Simulation summary

MS2 predicts that Y3AlP4 (space group Pm-3m) has an average DOS within approximately ±0.2 eV of the Fermi level of 0.128 states/eV per atom.
SCAN gives HfAl₂MgO₆ (space group R32) an effective mass of electrons of 0.54 m0.